At the HSE06 level, Sc8Fe2InGa5 (I4/mmm, no. 139) shows a density of states within about 0.4 eV of the Fermi level of 0.276 states/eV per atom.

According to GFN1-xTB (tight binding), a neutral Mo vacancy (site 1 of 2) in ZrWMo2S8 (P3m1) (36-atom cell) (remark: doubtful: it relaxed to a cell whose proportions differ from the given one's by over 8%) has a density of states within about 0.4 eV of the Fermi level of 0.282 states/eV per atom.